{"compound": "NbPdBi", "space_group": "I4/mmm", "method": "DFT (r2SCAN)", "plasma frequency [eV]": 5.16, "root-mean-square Fermi velocity [×10⁵ m/s]": 5.27, "ρλ [×10⁻¹⁶ Ω m²]": 10.6, "minimum plasma energy ħω_p [eV]": 2.62, "maximum plasma frequency [eV]": 6.05, "product of resistivity and electron mean free path along the most favourable axis [×10⁻¹⁶ Ω m²]": 7.89}
{"compound": "orthorhombic intermetallic Sr2ZnBi2", "space_group": "Cmc2_1", "method": "r2SCAN+rVV10", "splitting of the top two valence bands [eV]": 0.00}
{"compound": "rhombohedral lithium barium tantalum oxide LiBa3TaO6", "space_group": "R-3c", "method": "r2SCAN shifted to the HSE06 gap", "long-wavelength index of refraction": 1.95, "electronic part of the relative permittivity (ε_el)": 3.82, "RI at 589 nm": 1.99, "long-wavelength birefringence": 0.000, "Δn at 589 nm": 0.001, "Abbe value": 35}
{"compound": "orthorhombic lithium lanthanum silicide Li2La2Si3", "space_group": "Cmcm", "method": "DFT (r2SCAN)", "enthalpy of formation [eV per atom]": -0.69}
{"compound": "ZnTiSb2O6", "space_group": "P1", "method": "hybrid DFT (HSE06)", "computed bandgap [eV]": 3.81}
{"compound": "Rb2TcIBr5", "space_group": "I4mm", "method": "r2SCAN+rVV10 shifted to the HSE06 gap", "long-wavelength index of refraction": 2.10, "electronic part of the relative permittivity (ε_el)": 4.43, "RI at 589 nm": 2.32, "long-wavelength birefringence": 0.077, "Δn at 589 nm": 0.146, "direct absorption onset at α = 1 μm⁻¹ [eV]": 2.51}
{"compound": "RbErP2Se7", "space_group": "C2", "method": "r2SCAN+rVV10 shifted to the HSE06 gap", "long-wavelength index of refraction": 2.37, "electronic part of the relative permittivity (ε_el)": 5.63, "RI at 589 nm": 2.59, "long-wavelength birefringence": 0.090, "Δn at 589 nm": 0.200, "direct absorption onset at α = 1 μm⁻¹ [eV]": 2.41}
{"compound": "monoclinic thallium tin fluoride Tl2SnF4", "space_group": "P2_1/m", "method": "DFT (r2SCAN)", "electron DOS effective mass [m_e]": 1.3, "conduction-band effective DOS at 300 K [cm^-3]": 3.6e+19, "energy offset of the second conduction band from the first [eV]": 0.58, "effective mass (holes) [m_e]": 1.2, "valence-band density-of-states effective mass [m_e]": 1.9, "hole effective density of states (Nv) at 300 K [cm^-3]": 6.6e+19}
{"compound": "triclinic C16H12FIO2S", "space_group": "P-1", "method": "r2SCAN+rVV10", "mean atomic volume [Å^3/atom]": 11.0}
{"compound": "tetragonal intermetallic Mg3Rh2Ag", "space_group": "P4/mmm", "method": "DFT (r2SCAN)", "rhodium electric field gradient (V_zz) [×10²¹ V/m²]": 1.64, "electric field gradient asymmetry η at the rhodium nucleus": 0.00, "silver electric field gradient (V_zz) [×10²¹ V/m²]": -7.51, "electric field gradient asymmetry η at the silver nucleus": 0.00}
{"compound": "tetragonal La2CuN2F2", "space_group": "I4/mmm", "method": "DFT (r2SCAN)", "Cu quadrupolar coupling constant C_Q (absolute value) [MHz]": 32.9, "frequency of the uppermost Cu NQR line [MHz]": 16.4, "nitrogen electric field gradient (V_zz) [×10²¹ V/m²]": 6.42, "electric field gradient asymmetry η at the nitrogen nucleus": 0.43, "N quadrupolar coupling constant C_Q (absolute value) [MHz]": 3.17, "frequency of the uppermost N NQR line [MHz]": 2.72}
{"compound": "rhombohedral intermetallic LaZn3", "space_group": "R-3m", "method": "DFT (r2SCAN)", "bare Drude plasma energy [eV]": 4.24, "smallest principal value of unscreened ħω_p [eV]": 4.02, "lowest plasmon energy [eV]": 12.19, "localized surface plasmon resonance quality factor −ε_1/ε_2 at 633 nm": 0.39, "solar absorptance of an opaque sample [%]": 33, "visible transmittance T_vis at a film thickness of 10 nm [%]": 19}
{"compound": "HfZrZn4", "space_group": "Immm", "method": "DFT (r2SCAN)", "elastic tensor component C11 [GPa]": 231, "elastic tensor component C12 [GPa]": 82.3, "elastic tensor component C13 [GPa]": 56.5, "elastic tensor component C22 [GPa]": 173, "elastic tensor component C23 [GPa]": 79.0, "elastic tensor component C33 [GPa]": 233}
{"compound": "orthorhombic intermetallic Ti3Ta3Pt2", "space_group": "Pmm2", "method": "DFT (r2SCAN)", "resistivity × MFP, worst axis [×10⁻¹⁶ Ω m²]": 23.3}
{"compound": "orthorhombic intermetallic Ta2NbW3", "space_group": "Cmmm", "method": "DFT (r2SCAN)", "enthalpy of formation [eV per atom]": -0.08}
{"compound": "triclinic NaYbP2S6", "space_group": "P-1", "method": "r2SCAN+rVV10", "enthalpy of formation [eV per atom]": -0.94}